[r²SCAN] interface between Nb3Lu and a-Al2O3 (remark: a learned potential made the glass): Φm of the separated electrode = 3.077 eV, unrelaxed work of separation = 3.479 J m⁻²
[r2SCAN+rVV10] Pt(001) on Y2Si2O7(110) (thortveitite structure) (remark: this method failed a lab check: a work of adhesion's change between two substrates): interfacial cleavage energy = 1.17 J m⁻², Wad (capped at 2γ_metal) = 1.17 J m⁻², angle of contact = 122 degrees
[r2SCAN+rVV10 with HSE06 band edges] cubic ScN (100) grown on tetragonal NiF2 (110): valence band offset of ScN with respect to NiF2 = 3.80 eV, conduction band offset of ScN with respect to NiF2 = -1.27 eV
[r2SCAN+rVV10] cubic CaS (100)/defect chalcopyrite ZnIn2Se4 (100) stack: work of separation (WoS) = 0.28 J m⁻², shortest distance across the interface = 3.26 Å, interface dipole = -0.37 eV
[r2SCAN+rVV10] hexagonal Ti2AlC (0001)/tetragonal PbTiO3 (100) stack (remark: this method failed a lab check: work of separation): work of separation (WoS) = 3.27 J m⁻²
[r2SCAN+rVV10] orthorhombic SrZrO3 (010)/fcc Cu (100) stack (remark: this method missed its lab check): film material's bulk static relative permittivity normal to the interface = 36.0, bulk ε∞ of the film material along the surface normal = 4.25
[r2SCAN with HSE06 band edges] ScNi2Ga on Si(111) (remark: this method failed its lab check): Schottky barrier to the conduction band = 0.25 eV, Schottky barrier to the valence band = 0.87 eV
[r2SCAN+rVV10 with HSE06 band edges] tetragonal SrS2 (112) grown on tetragonal Bi2O2Se (103): valence band offset of SrS2 with respect to Bi2O2Se = 0.71 eV
[r2SCAN+rVV10] cubic SiC2N4 (100)/cubic RuSi (100) stack: work of separation (WoS) = 1.40 J m⁻², shortest distance across the interface = 1.82 Å, interface dipole = 2.38 eV
[r2SCAN+rVV10] R-3c GaF3(10-14) on Fm-3m YN(100): work of separation (WoS) = 1.01 J m⁻², shortest distance across the interface = 1.85 Å, interface dipole = 3.10 eV
[r2SCAN+rVV10] Fd-3m MgAl2O4(100) on Fm-3m Ir(100) (remark: this method missed its lab check): out-of-plane static dielectric constant of the film = 7.97
[r2SCAN+rVV10 with HSE06 band edges] P2/c ZnWO4(110) on Pnma Sr3SiO(100): valence band offset of ZnWO4 with respect to Sr3SiO = -4.33 eV, conduction band offset of ZnWO4 with respect to Sr3SiO = -0.67 eV
[r²SCAN] Si (110) covered by ZrSi2, with interfacial S: interfacial energy = 0.77 J m⁻²
[dielectric-dependent PBE0] a-Y0.9Ge0.1O1.55/4H-SiC (remark: a learned potential made the glass): calculated band-gap energy of the gate insulator = 5.668 eV
[r2SCAN+rVV10 with HSE06 band edges] InSe (0001) (P6_3/mmc) grown on cubic CeO2 (111): valence band offset of InSe with respect to CeO2 = 1.23 eV, conduction band offset of InSe with respect to CeO2 = -1.12 eV
[r2SCAN+rVV10] hexagonal Pr (0001)/orthorhombic AlTaO4 (010) stack (remark: this method failed a lab check: work of separation): work of separation (WoS) = 1.78 J m⁻²
[r2SCAN with hybrid band edges] a-SiZrO4/4H-SiC (remark: a learned potential made the glass): valence-edge offset (hole barrier) = 2.905 eV
[r2SCAN+rVV10] rhombohedral AlF3 (10-14)/cubic Ir (110) stack (remark: this method missed its lab check): film material's bulk static relative permittivity normal to the interface = 4.94, bulk ε∞ of the film material along the surface normal = 1.98
[HSE06] Te_Ge or Te_Si at the Si0.5Ge0.5/Si(001) interface, 1.69 × 10¹⁴ atoms per square centimeter (remark: the alloy is an ordered stand-in): energy of segregation from the silicon interior to the interface = -0.04 eV, segregation energy E_seg from the Si0.5Ge0.5 interior = -0.07 eV, partitioning energy (bulk Si0.5Ge0.5 minus bulk Si) = 0.04 eV
[r2SCAN+rVV10] cubic HoTl (110)/ferroelectric orthorhombic ZrO2 (110) stack: shortest distance across the interface = 2.15 Å, interface dipole = 1.50 eV
[r2SCAN with HSE06 band edges] GaN (0001) covered by ScAg4 (remark: this method failed its lab check): Schottky barrier to the conduction band = 0.44 eV, Schottky barrier to the valence band = 2.72 eV
[r2SCAN+rVV10 with HSE06 band edges] interface between Pt (001) and Ta2O5 (100) (B-type pentoxide structure): Schottky barrier to the conduction band = 1.31 eV [measured: Pt on Ta2O5: Schottky barrier for electrons = 0.7 eV (film, in Pt/Ta2O5/HfO2-x/Ti memristor stack)]
[r2SCAN with HSE06 band edges] WIr3 on Ge(111) (remark: this method failed its lab check): Schottky barrier to the conduction band = 0.78 eV, Schottky barrier to the valence band = -0.13 eV
[r2SCAN+rVV10] cubic LaP (100)/cubic CsBr (100) stack: work of separation (WoS) = 0.38 J m⁻², shortest distance across the interface = 3.06 Å, interface dipole = -0.14 eV
[HSE06] Be incorporated on Al or Ga sites at the AlN/GaN(0001) heterojunction interface, 2.85 × 10¹⁴ atoms per square centimeter: energy for Ga-site substitution in the GaN interior with respect to the main interfacial site = 0.04 eV, energy of the impurity replacing Ga in the third atomic layer of GaN with respect to the main interface site = 0.00 eV, energy on the Ga site in the first atomic layer of GaN relative to the main interface site = 0.03 eV, energy for Al-site substitution in the AlN interior with respect to the main interfacial site = 0.03 eV
[r2SCAN with HSE06 band edges] WC on Ga2AsSb(001) (remark: this method failed a lab check: a barrier's change between two contacts on one III–V crystal; this method failed a lab check: a barrier's change between two nitrides or other such compounds on Si or Ge): Schottky barrier to the conduction band = -0.09 eV, Schottky barrier to the valence band = 0.51 eV
[r2SCAN+rVV10 with HSE06 band edges] orthorhombic CaSO4 (010) grown on rock-salt LuN (100): valence band offset of CaSO4 with respect to LuN = -5.07 eV, conduction band offset of CaSO4 with respect to LuN = 2.09 eV
[a dielectric-dependent hybrid + SOC] LaAl0.5Sc0.5O3/PbTiO3 heterojunction, pseudomorphic on SrTiO3(001) (remark: this method failed a lab check: barrier for electrons): conduction band offset of PbTiO3 with respect to LaAl0.5Sc0.5O3 = -2.780 eV
[r2SCAN+rVV10 with HSE06 band edges] hexagonal Hf5Si3 (0001) deposited on InSe (0001) (P6_3/mmc) (remark: this method failed a lab check: a barrier's change between two metals on one substrate): Schottky barrier to the conduction band = 0.67 eV, Schottky barrier to the valence band = 0.45 eV
[r2SCAN+rVV10 with HSE06 band edges] cubic LaAlO3 (110) grown on cubic Lu2O3 (110): valence band offset of LaAlO3 with respect to Lu2O3 = 0.00 eV, conduction band offset of LaAlO3 with respect to Lu2O3 = -0.84 eV
[r2SCAN+rVV10] P-4m2 AlInAs2(001) [zincblende (100)] on Pnma Li3PO4(101): work of separation (WoS) = 0.77 J m⁻², shortest distance across the interface = 2.20 Å, interface dipole = 1.06 eV
[r²SCAN] solid solution of cobalt in tantalum at a temperature of 750 K: free energy change per solute atom on segregation from the bulk to grain boundaries = -1.254 eV, segregation energy at the most favourable site = -1.188 eV, solute-induced volume change ΔV per solute atom = -7.300 Å³